Computed values

Q: What does r²SCAN+rVV10 give for P$_2$O$_5$ (P2$_1$/m)?
A: The modulus of rigidity is 24 GPa and the modulus of elasticity in tension is 59 GPa.
When P2O5 (amorphous) is measured, the shear modulus is 12.1 GPa and the Young's modulus is 31.3 GPa (293 K).

Q: What does r2SCAN meta-GGA give for Li$_3$O (P6$_3$/mcm)?
A: The net spin moment is 0.0 μ_B/atom.

Task: estimate the r2SCAN meta-GGA result for TcAu2Tl5 (I4/mcm).
Answer: atomic volume 24 Å³/atom

Q: What does r²SCAN+rVV10 give for FeY$_2$S$_5$ (P2$_1$)?
A: The E$_{form}$ is -1.7 eV per atom.

Q: What does the RPA on formation and cohesion (on r²SCAN's orbitals) give for Ru$_3$B$_4$ (R$\bar{3}$m)?
A: The RPA formation energy is -0.28 eV per atom and the cohesive energy E$_{coh}$ from ACFDT-RPA is 6.30 eV per atom.

Q: What does r²SCAN+rVV10 give for Si2CO2 (Pnma)?
A: The net spin moment is 0.0 μ_B/atom.

Task: estimate the HSE06 hybrid DFT result for Be$_6$Sc$_2$C$_4$O (R$\bar{3}$m).
Answer: theoretical VBM–CBM gap 1.0 eV

Q: What does HSE06 hybrid DFT give for ZnHgF$_4$ (I4$_1$/a)?
A: The theoretical smallest direct gap is 4.18 eV and the theoretical band-gap energy (incl. SOC) is 3.86 eV.

Q: What does r2SCAN meta-GGA give for Rh3Sn (Pmmn)?
A: The atomic volume is 15 Å³/atom.

Q: What does HSE06 hybrid DFT give for NaNO$_3$ (P4$_3$32)?
A: The theoretical smallest direct gap is 5.90 eV.

Task: estimate the r²SCAN+rVV10 result for Hg$_4$NaSbTe$_3$ (R3).
Answer: atomic volume 32 Å³/atom

Task: estimate the r2SCAN meta-GGA result for Al$_2$Fe$_2$Ge (I4/mmm).
Answer: modulus of rigidity 65 GPa and modulus of elasticity in tension 164 GPa